Al (Fm-3m, no. 225), pair of substitutional tungsten (replacing aluminum) and interstitial nitrogen atoms, supercell, N_sites = 108 | r2SCAN meta-GGA | d(W–N) in the lowest-energy structure found: 4.29 Å